A freestanding 2.36 nm thick membrane with (111) surface orientation, made of cubic Al3Sc (Pm-3m, no. 221) (number of atomic layers N = 10) was studied in RPBE on rescaled r2SCAN geometries, where its density of states at the Fermi level equals 0.387 states/(eV atom).

Within r²SCAN, a freestanding 0.72 nm thick membrane with (010) surface orientation, made of orthorhombic PtSi (Pnma, no. 62) (number of atomic layers N = 4) is found to have a density of states at the Fermi level of 0.402 states/(eV atom).

Within RPBE on rescaled r2SCAN geometries, a free-standing [110] NW (diameter 0.55 nm) of cubic RuSi (Pm-3m, no. 221) (wire stoichiometry Ru4Si4, 8 atoms in the 1D unit cell) is found to have a density of states at the Fermi level of 0.793 states/(eV atom).

structurally amorphous Ru80B20 (quenched from the melt) was studied in r2SCAN on PBEsol geometries (remark: a learned potential made the glass), where its density of states at the Fermi level equals 0.83 states/(eV atom).

A free-standing 0.62 nm thick (111) film of Cu (Fm-3m) (3 atomic layers, with 9 N atoms/nm² adsorbed in an ordered layer on the top face) was studied in RPBE on rescaled r2SCAN geometries, where its density of states at the Fermi level (per atom of the conductor) equals 0.492 states/(eV atom).

Within LDA on PBEsol geometries, Al randomly substituted for Re in tetragonal AlRe2 (I4/mmm, no. 139) (c = 6.2/100 per lattice site, or 9% relative to Re sites only) is found to have a density of states at the Fermi level of 0.48 states/(eV atom).

O atoms randomly occupying interstitial sites in cubic Al (Fm-3m, no. 225) (12.0 defects per 100 lattice sites) was studied in PBEsol, where its density of states at the Fermi level equals 0.35 states/(eV atom).

Within RPBE on rescaled r2SCAN geometries, a free-standing 0.48 nm diameter [100] nanowire of IrAl (Pm-3m) (4 atoms per repeat, as Al2Ir2) is found to have a density of states at the Fermi level of 0.339 states/(eV atom).